First-principles data

Task: estimate the r2SCAN+rVV10 result for Mo2O2ICl7 in P1.
Answer: longest O–neighbour distance in the first coordination sphere 1.701 angstrom

Q: What does r2SCAN meta-GGA give for Pb2SiO4 in Pnma?
A: The longest O–neighbour distance in the first coordination sphere is 1.653 angstrom.

Q: What does r2SCAN meta-GGA give for Ni3O4 in Cmmm ((001)-plane biaxial strain: +1.5%)?
A: The longest O–neighbour distance in the first coordination sphere is 2.049 angstrom and the relative change in the (001) interplanar spacing is -1.189 %.

Q: What does r2SCAN meta-GGA give for MgZn5O6 in C222 ((010)-plane biaxial strain: +0.8%)?
A: The longest O–neighbour distance in the first coordination sphere is 1.981 angstrom and the relative change in the (010) interplanar spacing is -1.263 %.